First-principles data

formula & symmetry & method & volume [Å3/atom] \\
\hline
Hf3ZrC2 & R-3m & r2SCAN & 16.7 \\
Ni5Pt6Sn & Immm & r2SCAN & 13.8 \\